Calculated properties

Crystal; Space group; Case; Functional; Remark; Result
amorphous InGaZnO₄ (a-InGaZnO₄); -; In atom (bonded to 6 O at 2.07 to 2.33 Å), no defects, quench #1; r2SCAN meta-GGA; "such values missed their lab check, which had only other elements; a learned potential made the glass"; "C_Q(¹¹⁵In) 282 MHz; ηQ 0.50"
Zn at the Σ5 (310)[001] symmetric tilt grain boundary in fcc Cu; -; substituting for Cu, 2.47 solute atoms per nm²; LAK + Landauer transport; "the same calculation in r2SCAN missed its lab check on pure metals' clean boundaries; may not be converged"; "solute contribution to the specific grain boundary resistance -0.024 fΩ m²; area-specific resistance 0.133 fΩ m²; electron reflection coefficient R (mean) 13.2 %; ballistic Landauer conductance per unit area 0.9909 ×10¹⁵ S/m²"
4H-SiC; P6₃mc, hexagonal; diffusion of the Sb_Si-v_Si complex, path: the lowest for long-range travel, charge -2; r2SCAN meta-GGA; not checked against measurements; Em 2.74 eV
the gas-phase dissociative ionization e⁻ + GaCl(OEt) → GaCl⁺ + OEt + 2 e⁻; -; -; B2GP-PLYP-D3(BJ)//ωB97X-D3(BJ); "not checked against measurements; a structure keeps a stray imaginary mode"; 0 K thermochemical threshold energy 11.38 eV
pristine C54 TiSi₂(001); -; C atom (bonded to 3 H and Al) of intact adsorbed AlMe2Cl, 0.64 nm⁻² coverage; RPBE ΔSCF on r2SCAN+rVV10 geometries; "not checked against measurements; the thin slab distorts; the surface is metastable, as it has a lower form; at best metastable, as a reacted form is lower"; shift in C 1s binding energy from that of C bonded to 3 H and Al in gas-phase dimethylaluminum chloride (DMAC), after adding the surface's pre-adsorption work function -2.40 eV
reaction InFI(g) + e⁻ → InF(g) + I⁻(g); -; -; ωB97M-V//ωB97X-D3(BJ); not checked against measurements; 0 K thermochemical threshold energy -2.26 eV
O3 W1; P2₁/c, monoclinic; Pb_W defect; r2SCAN meta-GGA; this charge state isn't settled; "dNN(Pb–O) at q = +2 2.02 angstrom; lead displacement from the lattice site in the +2 charge state 0.41 angstrom; dNN(Pb–O) at q = -2 2.07 angstrom; lead displacement from the lattice site in the -2 charge state 0.06 angstrom"
P in place of one Ni atom in the top plane of the ferromagnetic Ni(100) surface; -; -; RPBE on rescaled rev-vdW-DF2 geometries; the same calculation in rev-vdW-DF2 missed its lab check on pure metals; "substitution energy ΔE_sub (P source: PH₃ gas minus 3/2 H₂, Ni sink: bulk ferromagnetic Ni) -1.59 eV; energy of the impurity at this site relative to the same kind of site 5.2 Å deep (negative means more stable here) -0.88 eV"
native oxide of molybdenum, modeled as amorphous MoO₃ with 4.1 OH per nm²; -; "reaction Hf(NMe2)4 → Hf(NMe2)3* + NMe2* (Hf(NMe2)4 = tetrakis(dimethylamido)hafnium) at a full inhibitor layer of aniline (bound by aniline + OH* → C6H6N* + H2O; 2.7 per nm²), 1.46 nm² surface unit cell"; r2SCAN+rVV10; "not checked against measurements; a structure isn't fully relaxed; from a constrained structure, not a true saddle; one patch of a glass that a learned potential made"; "saddle-point energy relative to the isolated reactants -1.65 eV; Ea from the adsorbed state 0.27 eV; ΔETS, inhibited minus uninhibited surface, each at its best site -0.40 eV"
wurtzite AlN alloyed with Zn and Zr at 16.7% and 16.7% of the cation sites, respectively; -; (0001)-oriented film at -2% biaxial strain, single Al₃₂Zn₈Zr₈N₄₈ special quasirandom structure; r2SCAN+rVV10; -; "effective coordination number (ECN) of N 3.8; mean bond length of nitrogen atoms 1.921 angstrom"
NH3 adsorbed on GaN(0001), with H on three in four of the top Ga atoms; -; adsorbed as the whole molecule, 0.95 per square nanometre; RPBE-D3//r2SCAN+rVV10; "not checked against measurements; the slab has an unscreened polarization field"; adsorption energy (negative if bound) -1.73 eV
S in place of one Sc atom 0.2 Å below the Al/Sc-terminated Al3Sc(111) surface; -; S relaxes off the site; rev-vdW-DF2; -; "height of S relative to the top atomic plane of the clean surface 1.07 angstrom; off-center displacement of S 1.83 angstrom; shortest d(S–Al) 2.27 angstrom; net Bader charge of S -1.43 e; maximum host-atom displacement Δr_max 0.19 angstrom"
gas-phase reaction SiH3Me → SiH2 + CH4; -; -; transition-state theory on ωB97M(2)//PBE0-D3(BJ); not checked against measurements; "log10 of the high-pressure-limit rate constant in s⁻¹ at 200 °C -20.1; log10 of the high-pressure-limit rate constant in s⁻¹ at 300 °C -14.1; log10 of the high-pressure-limit rate constant in s⁻¹ at 400 °C -10.0"
amorphous Si₂N₂O with surface coverages of 1.7 nm⁻² for NH₂, 3.4 nm⁻² for OH and 3.4 nm⁻² for NH; -; PH3 adsorbed, 1.18 nm² surface unit cell; transition-state theory on ωB97M-V//r2SCAN+rVV10; "not checked against measurements; one patch of a glass that a learned potential made; the slab has a lower form"; "Arrhenius desorption activation energy of the intact molecule at 250 °C 0.25 eV; decadic logarithm of the molecular desorption rate constant in s⁻¹ at 150 °C 11.4; decadic logarithm of the molecular desorption rate constant in s⁻¹ at 250 °C 12.0; decadic logarithm of the molecular desorption rate constant in s⁻¹ at 350 °C 12.4; decadic logarithm of the molecular desorption rate constant in s⁻¹ at 450 °C 12.6"
fluorine substituting for oxygen in amorphous indium gallium zinc oxide (In:Ga:Zn = 4:1:1); -; O site originally coordinated by Zn (1.96 Å) and three In (2.09, 2.14, 2.20 Å), EF at the CBM, referenced to ½F₂ and ½O₂; HISS; "a learned potential made the glass; not checked against measurements; one site in one model"; E_form, charge state +1 -0.92 eV
amorphous In-Ga-Zn oxide (In:Ga:Zn = 2:1:3); -; O atom (bonded to 3 Zn at 1.93 Å), defect-free, quenched sample 2; LAK on r2SCAN geometries; "such values missed their lab check; a learned potential made the glass"; ¹⁷O QCC (C_Q) -1.84 MHz
ZnF2(110) with one added ZnF2 unit; -; reaction Zn* + 2 F* + 2 Sn(acac)2(g) → Zn(acac)2(g) + 2 SnF(acac)(g) at the added Zn atom (originally bonded to 5 F), 1.65 nm² cell; ωB97M-V//r2SCAN+rVV10; r2SCAN+rVV10 missed its lab check on which materials etch; ΔE_rxn per atom removed (overall reaction) 0.95 eV
hydroxylated alpha-phase Al₂O₃ (0001) with 15.3 × 10¹⁴ bridging OH groups per cm²; -; "C atom (in C4H10Ga; bonded to 3 H and C; one of 2 alike) of the adsorbed product of the step O-H* + GaEt3 → O-GaEt2* + C2H6, 0.73 nm⁻² coverage"; HSE06 ΔSCF on r2SCAN+rVV10 geometries; "not checked against measurements; the product may have lower forms"; shift in carbon 1s binding energy from that of carbon bonded to 3 H and one C in gaseous triethylgallium (TEG) -1.59 eV
monoclinic HfO2; P21/c; C on O's site next to Ca on Hf's site, charge +2, at a 3-fold site of O, C1 symmetry, local vibrational mode: the highest of 2, mainly a stretch of O-C; r2SCAN meta-GGA; its lab check passed, but had no case like this; "harm. freq. 1306 cm⁻¹; harmonic frequency with ¹³C substituted for ¹²C at the defect C atom 1275 cm⁻¹; ω_harm (¹⁶O→¹⁸O, one O at 1.29 Å from defect C) 1280 cm⁻¹"
Al5 Mo1; R3̄c, rhombohedral; Cl substituting for Al in an off-center position, Wyckoff position 18e (Al); PBEsol + defect scattering theory; not checked against measurements; average residual resistivity per at.% over crystal directions, dilute limit 23.5 μΩ cm per at.%
Ni(tmeda) adsorbed on Al/Ni-terminated NiAl(110); -; tmeda: tetramethylethylenediamine; optB88-vdW//rev-vdW-DF2; the same calculation in rev-vdW-DF2 missed its lab check; formation energy (reference phases: Ni(s), CH₄(g), NH₃(g), H₂(g)) 4.54 eV
O-vacancy defect with 2 added F near the interface of amorphous SiO₂ on amorphous InGaZnO₄, model 2; -; z = 1.7 Å into amorphous SiO₂, with z = 0 at interface 1; HSE06 hybrid DFT; "one site in one model; includes a wider rearrangement of the stack; not checked against measurements"; "binding energy (positive if bound) relative to 2 separate atoms of interstitial F 5.4 Å into the amorphous SiO₂, Fermi level at the VBM of amorphous InGaZnO₄ 4.40 eV; F binding energy, positive when bound, referenced to 2 separate F_i 5.4 Å into a-SiO₂, EF at mid-gap of a-InGaZnO₄ 7.03 eV"
the aqueous cleavage of the In-O bond of In(OH)2(H2O)-OGa(OH)2(H2O) (a cluster model of an oxide of In, Ga, Zn or Sn, such as IGZO or ITO) by HF with H3O⁺; -; 3 further explicit waters, etchant at 1 mol/L, its parts already together, an alternative to the lowest path found, a path on which the metal first binds the new group; ωB97M-V/SMD//B3LYP-D4; "this method missed its lab check; the metal has fewer neighbors than in many solids, so may react far more easily than its film; the metal may hold too few waters; ωB97M-V's barriers on metals are below measured ones; forms with a further bridge, which can be much lower, were left out"; activation free energy at 25 °C (largest rise from the reactants or any earlier minimum) 63.0 kJ mol⁻¹
AlHBr₂/W(110) adsorption system; -; -; rev-vdW-DF2; some starts fell apart, so it may be short-lived; "shortest interfacial Al–W bond, adsorbate Al to surface W 2.61 angstrom; shortest interfacial Br–W bond, adsorbate Br to surface W 2.90 angstrom; shortest interfacial H–W bond, adsorbate H to surface W 1.83 angstrom; intramolecular Al–Br bond length of the adsorbed species 2.40 angstrom; intramolecular Al–H bond length of the adsorbed species 1.78 angstrom"
protonolysis reaction RhH(CO)₄(g) + CH₃OH(g) → Rh(CH₃O)(CO)₄(g) + H₂(g); -; -; CCSD(T)//ωB97X-D3(BJ); the same calculation in ωB97M-V missed its lab check on transition metals' reaction enthalpies; molar reaction enthalpy ΔrH at T = 298 K 99.6 kJ mol⁻¹
β-Si₃N₄(0001) bearing 6.0 NH₂ groups and 6.0 NH groups per nm²; -; reaction N-H* + CoCp2 → N-Co(C5H5)* + CpH (first ligand exchange), surface cell area 1.50 nm²; r2SCAN+rVV10; its electronic state is in doubt; formed Co-N bond length in the final state (FS) 1.84 angstrom
CO₂ on Al-terminated θ-CuAl₂(001); -; -; rev-vdW-DF2; -; "change in zero-point energy upon adsorption 0 eV; adsorbate net charge from Bader charge analysis -1.83 e; ΔΦ (after minus before adsorption) at one adsorbate per 1.46 nm² 0.13 eV; highest unscaled harmonic adsorbate frequency ω_max 1273 cm⁻¹"
(103)[010] symmetric tilt grain boundary in C11b MoSi₂; -; -; r2SCAN meta-GGA; -; "smallest distance between two Mo atoms 3.19 angstrom; minimum Mo-Si distance 2.57 angstrom; smallest distance between two Si atoms 2.57 angstrom"
gaseous WOF2; -; 10 Pa in 100 Pa of N2; unimolecular rate theory on r2SCAN-D4//PBE0-D3(BJ); "the same calculation in ωB97M-V missed its lab check on main-group rates; the fastest channel needs a change of spin, so may be far slower"; "log10 of the upper limit to the total single-step unimolecular decomposition rate in s⁻¹ at 100 °C -67.4; log10 of the upper limit to the total single-step unimolecular decomposition rate in s⁻¹ at 200 °C -50.4; log10 of the upper limit to the total single-step unimolecular decomposition rate in s⁻¹ at 300 °C -39.3; log10 of the upper limit to the total single-step unimolecular decomposition rate in s⁻¹ at 400 °C -31.6"
the gas-phase ion-pair formation e⁻ + AlH(nBu) → AlH⁻ + nBu⁺ (rearranged) + e⁻; -; -; CCSD(T)//ωB97X-D3(BJ); not checked against measurements; 0 K thermochemical threshold energy 8.66 eV
free-standing ZrO₂ slab (parent phase: polar orthorhombic Pca21, orientation: (011), cation layers: 8); -; polar axis along c, 2 H₂O adsorbed on each surface per 38 Å² cell; r2SCAN on r2SCAN+rVV10 geometries; "the same calculation in r2SCAN+rVV10 missed its lab check; includes the effect of the field from its faces' net charge; it may have no barrier to the lower form; rough, as the bare film leaves this phase; only metastable"; reaction energy per H₂O taken up by the bare film (negative if exothermic) -1.117 eV
TiO₂ (rutile); -; (101) film coherently strained to IrO₂, space group P21/c, ideal rutile axes; PBEsol on r2SCAN+rVV10 geometries; this method missed its lab check; "ε∞ along a 7.59; ion-clamped dielectric constant along b 7.33; high-frequency dielectric constant along c 8.81"